First-principles data

Compound, System, Theory, Remark, Result
lone rhenium adatom on monolayer MoTe2, -, r2SCAN+rVV10, "this method missed its lab check on barriers; the adatom is metastable, as it's lower once it enters or rearranges the surface; it may sink or react before it hops; assumes that the spin changes freely along the path", lowest hopping diffusion barrier 0.680 eV
amorphous 1:2:1 indium-gallium-zinc oxide, "Zn atom (neighbours O at 1.91, 1.94, 2.05 and 2.32 Å; nearest metal Ga at 3.00 Å; 2.55 Å from the defect) at an O vacancy (charge +2; the missing O was bonded to 1 In, 1 Ga and 1 Zn; nearest metals Zn at 2.5 Å, In at 2.8 Å, Ga at 2.9 Å, Ga at 3.2 Å and Zn at 3.3 Å)", HSE06 ΔSCF on r2SCAN geometries, "not checked against measurements; a learned potential made the glass; without the cell's charged background, about 0.2 eV higher per unit of positive charge", "Zn 2p chemical shift in binding energy, referenced to the average of all Zn sites in the defect-free film 0.59 eV"